Relaxed structures from a DFT study of Ti on Y's site in Y2O3 (Ia-3); on the Y site with 6 O at a mean 2.28 Å

They can include metastable forms, forms that only their symmetry keeps from distorting, and reference structures, such as a clean host or a free molecule. Many lattices were held, and may come from another functional. Learned potentials proposed many of the starting structures, and made any amorphous part.

A supercell with the defect (96 O, 1 Ti and 63 Y atoms, net moment 1 μB), relaxed in HSE06:
160
Lattice="0 -10.6089 -10.6089 -10.6089 10.6089 0 10.6089 0 -10.6089" pbc="T T T"
O 6.807 -6.695 -20.173
O 9.658 -9.212 -19.892
O 1.319 -0.946 -19.825
Y 7.61 -5.305 -18.568
Y -2.261 -0.017 -18.604
Y 5.293 -2.648 -18.223
Y 0.015 2.629 -18.24
O 9.235 -6.358 -17.416
O 3.923 -4.257 -17.402
O 1.383 1.04 -17.392
O 6.351 -6.793 -17.295
O 1.044 -3.801 -17.304
O -1.038 -1.491 -17.316
O 6.79 -3.921 -16.961
O 3.802 -1.374 -16.968
O -1.487 1.378 -16.991
Y 7.961 -7.613 -15.924
Y 5.305 -5.303 -15.913
Y 2.649 -2.999 -15.915
Y -2.652 -2.302 -15.924
Y -0.002 0 -15.915
Y 2.654 2.303 -15.911
O 3.816 -6.685 -14.867
O -1.493 -3.927 -14.87
O 9.119 -3.918 -14.865
O 1.484 -1.381 -14.869
O -3.812 1.378 -14.871
O 4.257 -3.817 -14.531
O -4.262 -1.492 -14.536
O 6.354 -1.489 -14.527
O 1.042 1.488 -14.531
O -1.044 3.812 -14.537
O 3.914 -9.564 -14.411
O 6.687 -6.352 -14.427
O 1.378 -4.262 -14.421
O -1.384 -1.045 -14.432
O 3.928 1.044 -14.421
Y 5.303 -7.959 -13.608
Y -0.003 -2.655 -13.612
Y -2.301 -5.316 -13.261
Y 2.996 -5.314 -13.257
Y -3.004 -0.003 -13.263
Y 2.302 0 -13.261
Y -2.304 5.303 -13.264
Y 7.632 -0.016 -13.238
Y -0.014 -7.995 -12.869
Y -5.316 -2.653 -12.911
Y 5.302 -2.655 -12.912
Y 0 2.652 -12.911
O 1.377 -6.381 -12.097
O -3.927 -4.262 -12.101
O 6.69 -4.256 -12.1
O -6.709 -1.038 -12.1
O 3.923 -1.041 -12.096
O -1.381 1.042 -12.1
O 1.381 4.26 -12.093
O 4.251 -6.806 -11.984
O -1.045 -3.825 -11.992
O 1.042 -1.491 -11.99
O -4.261 1.485 -11.99
O 6.386 1.488 -11.987
O 4.262 3.812 -11.987
O -1.041 6.784 -11.992
O 3.812 -3.927 -11.653
O -3.825 -1.383 -11.653
O 6.784 -1.383 -11.65
O 1.491 1.381 -11.65
O -1.487 3.923 -11.651
O 1.403 -9.281 -11.565
O -1.49 -6.711 -11.648
Y 2.63 -7.631 -10.595
Y 0 -5.307 -10.61
Y 5.305 -5.304 -10.609
Y -2.655 -3.004 -10.612
Y -7.996 -2.26 -10.627
Y 2.652 -2.302 -10.608
Y -5.307 -0.001 -10.609
Y 0 0 -10.609
Y 5.307 0.001 -10.609
Y -2.652 2.302 -10.61
Y 7.996 2.261 -10.591
Y 2.654 3.004 -10.605
Y 0 5.307 -10.608
Y -2.63 7.631 -10.624
O -1.403 9.281 -9.653
O 1.487 -3.923 -9.567
O -1.491 -1.381 -9.567
O -6.784 1.383 -9.568
O 3.825 1.384 -9.565
O -3.812 3.927 -9.566
O 1.49 6.711 -9.571
O 1.041 -6.784 -9.226
O -4.262 -3.812 -9.231
O -6.385 -1.488 -9.231
O 4.261 -1.484 -9.228
O -1.042 1.491 -9.228
O 1.045 3.825 -9.226
O -4.251 6.806 -9.235
O -1.381 -4.26 -9.125
O 1.381 -1.042 -9.118
O -3.923 1.041 -9.122
O 6.709 1.039 -9.118
O -6.69 4.256 -9.119
O 3.927 4.262 -9.116
O -1.377 6.382 -9.121
Y 0 -2.652 -8.307
Y -5.302 2.655 -8.306
Y 5.315 2.653 -8.307
Y 0.014 7.996 -8.349
Y 2.304 -5.303 -7.954
Y -7.632 0.016 -7.98
Y -2.302 0 -7.957
Y 3.004 0.003 -7.955
Y -2.996 5.315 -7.961
Y 2.301 5.316 -7.957
Y 0.003 2.655 -7.606
Y -5.303 7.959 -7.609
O -3.928 -1.043 -6.797
O 1.384 1.045 -6.785
O -1.378 4.262 -6.797
O -6.687 6.352 -6.791
O -3.914 9.564 -6.806
O 1.044 -3.812 -6.681
O -1.042 -1.487 -6.687
O -6.354 1.49 -6.691
O 4.262 1.492 -6.682
O -4.257 3.818 -6.687
O -9.119 3.918 -6.353
O -3.816 6.686 -6.351
O 3.812 -1.378 -6.347
O -1.484 1.381 -6.349
O 1.492 3.928 -6.348
Y 0 -5.304 -5.305
Y -2.655 -2.303 -5.307
Y -5.305 0 -5.305
Y 0.002 0 -5.303
Y 5.304 0 -5.304
Y 2.652 2.302 -5.294
Y -2.649 2.999 -5.303
Y -5.305 5.304 -5.305
Y 0 5.305 -5.304
Y -7.961 7.613 -5.294
O -3.802 1.374 -4.25
O -6.79 3.921 -4.257
O 1.487 -1.378 -4.227
O 1.037 1.491 -3.902
O -1.044 3.802 -3.914
O -6.351 6.792 -3.923
O -1.382 -1.04 -3.825
O -3.923 4.257 -3.816
O -9.235 6.358 -3.802
Y -0.015 -2.629 -2.978
Y -5.293 2.648 -2.995
Y 2.261 0.017 -2.614
Y -7.61 5.305 -2.65
O -1.319 0.945 -1.391
O -9.658 9.212 -1.325
O -6.808 6.695 -1.045
Ti -0.001 0 -0.001
Y -5.305 5.305 0
